DFT results

Compound	Space group	Functional	E_surf [J/m²]
(111)-oriented La2Rh5B4 surface	Fmmm, No. 69	r2SCAN meta-GGA	1.8